Calculated properties

Compound; Symmetry; Functional; Remark; Energy of mixing from TiRh2Sn and TiRh2Ge in the I4/mmm structure [meV/atom]
titanium rhodium tin germanide (Ti3Rh6Sn2Ge); Immm; LDA (VWN); doubtful: it includes the strain energy of another functional's geometry; -1.023